Within r2SCAN+rVV10, a (100) slab of tetragonal PdCo3 (I4/mmm, tetragonal) (slab thickness = 5.4 Å) is found to have a mean density of states in a window of roughly ±0.2 eV centred on EF of 0.925 states/eV per atom, a spin polarisation near the Fermi level of -70.27 % and a highest spin moment of any atom of 2.147 Bohr magnetons. A slab cut parallel to the (110) plane of AgAuSc (thickness ≈ 7 Å, Cu substituted for the outermost Ag) was studied in PBEsol, where its mean density of states in a window of roughly ±0.2 eV centred on EF equals 0.693 states/eV per atom.